We ran SevenNet-l3i5 (machine-learned potential) on In3GaAlAs5 [Cm] and found that its lowest optical phonon at the zone centre (negative if imaginary) is 51.43 cm⁻¹.